Computed values

CCHCHC adsorbed on the Al-terminated (110) surface of γ-TiAl by r2SCAN+rVV10//rev-vdW-DF2 (remark: the same calculation in rev-vdW-DF2 missed its lab check; the slab's lower magnetic state isn't used) -> formation energy (reference species: CH4(g), H2(g)) 4.58 eV
AlCl3 adsorbed on α-quartz SiO2(10-10) with 7.6 vicinal silanols per nm², coverage 0.76 per nm², intact by ωB97M-V//r2SCAN+rVV10 (remark: the same calculation in r2SCAN+rVV10 missed its lab check; counts from the monomer, though the vapour can be largely dimers) -> binding energy to the surface (negative if bound) -1.75 eV
p(2×1)-O/Mo(110) (0.5 ML, threefold hollow), surface Mo atom (bonded to O and 10 Mo, and to N of the adsorbate; 1.0 Å below the adsorbate-free surface's top heavy atom) beside intact adsorbed Sn(NMe2)4, areal coverage of 0.89 per square nanometer by r2SCAN ΔSCF on r2SCAN+rVV10 geometries (remark: its lab check passed, but had no case like this) -> Fermi-referenced Mo 3d5/2 XPS binding energy calibrated to a single measured peak 228.12 eV, Mo 3d5/2 chemical shift referenced to the substrate's own Mo 3d5/2 line 0.22 eV, initial-state contribution to the Mo 3d5/2 core-level shift relative to the substrate peak 0.40 eV, ΔBE_final(Mo 3d5/2) vs. substrate peak -0.18 eV
a-Ga-Zn-O (cation ratio Ga:Zn = 1:5), O atom (bonded to 1 Ga and 3 Zn; 2.83 Å from the defect) at interstitial H (charge -1; as H on metal; nearest metals Zn at 1.7 Å, Zn at 1.8 Å, Zn at 2.6 Å, Zn at 3.3 Å and Zn at 3.3 Å) by DFT (r2SCAN) (remark: such values missed their lab check; a learned potential made the glass; usually not the lowest form at this charge) -> ¹⁷O C_Q 2.91 MHz, quadrupolar asymmetry 0.86
the gas-phase dissociation AlH3(PMe3) → AlH3 + PMe3 by CCSD(T)//ωB97X-D3(BJ) (remark: not checked against measurements) -> dissociation energy at 0 K 1.09 eV
polar o-phase (Pca21) ZrO2 (001) film with 6 layers of metal ions and vacuum on both sides, polar c axis, 1×2 supercell, 3 OH⁻ adsorbed on the positive surface and as many H⁺ on the negative surface per 53 Å² cell by r2SCAN+rVV10 (remark: not checked against measurements) -> projection of the mid-slab polar displacement onto its bulk direction, normalized by the bulk magnitude 164 %, size of the in-plane polar shift between the cation and anion sublattices in the middle of the film 0.041 Å, mid-film polar displacement δ_z (cations relative to anions, z toward the positive face) 0.475 Å
wurtzite Al0.75Sc0.25N alloyed with Zn and Hf at 4.17% and 4.17% of the cation sites, respectively, no applied stress, one SQS realization with cell contents Al32Sc12Hf2Zn2N48, uniformly poled (one domain) by DFT (r2SCAN) (remark: not checked against measurements) -> piezoelectric modulus e33 2.25 C/m², piezoelectric modulus e31 -0.67 C/m², piezoelectric modulus e15 -0.27 C/m², effective piezoelectric stress coefficient e31,f of a clamped film -1.91 C/m²
interstitial H in amorphous In-Ga-Zn oxide (In:Ga:Zn = 2:3:1), 174-atom sample no. 4 by HISS + transition-state theory with r2SCAN prefactors (remark: a learned potential made the glass; the activation energy is too high, to judge by measurements) -> activation energy for defect diffusion (charge +1, 100–400 °C) 1.50 eV, log10 of the diffusion pre-exponential factor D_0 in cm²/s, charge state +1, 100 to 400 °C -1.4